First-principles data

Calculations on CH2C(CH)CH2 adsorbed on the Ru (0001) facet with r2SCAN+rVV10//rev-vdW-DF2 (remark: the same calculation in rev-vdW-DF2 missed its lab check) yield a formation energy relative to CH4(g) and H2(g) of 3.17 eV.
Calculations on CH3C(O)2CHC(CH2)O adsorbed on the Mo (110) facet with r2SCAN+rVV10//rev-vdW-DF2 (remark: the same calculation in rev-vdW-DF2 missed its lab check) yield a formation energy referenced to gas-phase CH4, H2O and H2 of 2.21 eV.